First-principles data

reaction HI* → H* + I* on Mo(110) precovered with 2.3 acac per nm², 1.75 nm² cell, acac: acetylacetonate
functional: RPBE//rev-vdW-DF2
remark: not checked against measurements; the layer rearranges into a higher form than its reference, and a lower one may exist; the layer has a lower arrangement that the search missed
reaction energy with each species adsorbed separately: -2.41 eV

the reaction RuF5* + AlH3* → AlH3F* + RuF4* on Al/Ru-terminated RuAl(110)
functional: r2SCAN+rVV10//rev-vdW-DF2
remark: this method puts whole depositions too far uphill; the energy of spin polarization is rev-vdW-DF2's; the slab's lower magnetic state isn't used
reaction energy with each species adsorbed separately: -1.49 eV